Calculated properties

Formula  Symmetry  System  Functional  Remark  Result  experiment
HfAuCu₄  F4̄3m  -  hybrid DFT (HSE06)  -  formation energy -0.26 eV atom⁻¹  -
BiSO  I4/mmm  -  hybrid DFT (HSE06)  -  volume per atom 18.8 A^3/atom  -
NbRuIr2  P4/mmm  -  DFT-LDA  -  theoretical energy gap 0.00 eV  -
Mg₃Y₆Cu₂Ni  Cmmm  -  DFT (PBEsol)  -  volume per atom 23.3 A^3/atom  -
TlGeSbCl₆  P312  -  DFT (PBEsol)  -  m_h* (harmonic average over directions) 0.651 mₑ; Voigt–Reuss–Hill shear modulus 5.06 GPa; VRH Young's modulus 13.80 GPa; elastic modulus C11 29.58 GPa; elastic modulus C12 20.12 GPa  -
ordered Sr₀.₅Ca₀.₅SnN₂  P4mm  -  DFT (PBEsol)  doubtful: the cell is unstable against strain in DFT  elastic modulus C11 102.0 GPa; elastic modulus C12 172.9 GPa; elastic modulus C13 56.82 GPa; elastic modulus C33 202.2 GPa; elastic modulus C44 -398.0 GPa  -
TiMo₃  Fm3̄m  -  r2SCAN+rVV10  -  formation energy -0.11 eV atom⁻¹  -
tellurium(IV) oxide  C2  -  DFT (r2SCAN)  -  static relative permittivity 17.3  TeO2 (P41212): static permittivity = 23.4 (single crystal, 298 K)
chalcopyrite In₀.₅Ga₀.₅As  -  -  DFT (PBEsol)  without LO-TO splitting  highest-frequency Γ mode without LO–TO splitting 255 cm-1  -
Zr₂HgN  Cmcm  -  DFT (PBEsol)  -  theoretical energy gap 0.00 eV  -
ZnCd2HgS3Se  Pm  -  Stillinger-Weber (force field)  -  volume per atom 24.3 A^3/atom  -
Mo₂Zn  P3̄m1  -  SevenNet-l3i5 (machine-learned potential)  -  bulk modulus K 181 GPa  -
ordered Cd₀.₅Mg₀.₅S₀.₂₅Te₀.₇₅  P3m1  -  PET-MAD-S 1.6 (machine-learned potential)  without LO-TO splitting  highest-frequency Γ mode without LO–TO splitting 302 cm-1  -
Pt₂AgS₃  P3̄m1  -  DFT (PBEsol)  -  Voigt–Reuss–Hill shear modulus 25.15 GPa; VRH Young's modulus 67.95 GPa; elastic modulus C11 143.3 GPa; elastic modulus C12 62.96 GPa; elastic modulus C13 54.21 GPa; elastic modulus C33 84.19 GPa  -
laitakarite (Bi₄Se₂S)  -  -  DFT-LDA  -  elastic modulus C33 54.71 GPa; elastic modulus C44 33.19 GPa; Hill-averaged Poisson ratio 0.281  -
LiVF6  C2/m  +2.4% uniaxial strain along [001]  hybrid DFT (HSE06)  -  theoretical energy gap 4.95 eV  -